{"compound": "Ge4As2Te7", "space_group": "R-3m", "method": "r2SCAN+rVV10", "effective mass of electrons [mₑ]": 0.16}
{"compound": "KNa5Se3", "space_group": "Cmcm", "method": "r2SCAN+rVV10", "effective mass of electrons [mₑ]": 0.27}
{"compound": "Tb2ZrSe5", "space_group": "Pnma", "method": "DFT-r2SCAN", "effective mass of electrons [mₑ]": 0.78}
{"compound": "Li6SeBr2Cl2", "space_group": "C2/m", "method": "DFT-r2SCAN", "effective mass of electrons [mₑ]": 0.48}